formula & space group & functional & result \\
\hline
Zr3TaO3NS4 & P21 & r²SCAN & enthalpy of formation -2.37 eV atom⁻¹ \\
Al4 As2 Mn1 P2 Se1 & Imm2, No. 44 & HSE06 & site magnetic moment (max.) 4.31 Bohr magnetons; magnetization 0.00 T; magnetic energy difference ΔE = E_other − EFM (lowest-energy other order) -26 meV per magnetic atom \\
ordered In₀.₅Al₀.₅P & I-42d, No. 122 & r²SCAN+rVV10 with the gap of HSE06, with independent particles & film extinction coefficient at 248 nm 2.83; film refractive index at 248 nm 3.81 \\
Fe2 O5 Ti1 & P-1, No. 2 & r²SCAN+U, with HSE06's ε∞ & ε(0) 37.3 \\